| crystal | space group | case | functional | remark | result |
|---|---|---|---|---|---|
| PtCoO2 | R-3m | at 15 GPa | HSE06 hybrid DFT | - | density of states within about 0.2 eV of the Fermi energy 0.060 states/eV per atom |
| Ba2OsBiO6 | R-3 | - | DFT (PBEsol) | not the ground state; without LO-TO splitting | highest optical phonon frequency at Γ 716 cm⁻¹ |